crystal; system; theory; d_TS(Co-C), breaking bond [Å]; magnitude of the imaginary vibrational wavenumber at the saddle point, slab kept rigid [cm^-1]; net atomic Bader charges summed over the adsorbate in the transition state [e]; ZPE(TS) − ZPE(reactant state) [eV]
the reaction Co(CO)4* → Co(CO)3* + CO* on Al/Co-terminated CoAl(110) precovered with 4.4 H per nm²; 0.91 nm² cell; rev-vdW-DF2; 2.60; 37; -1.23; -0.01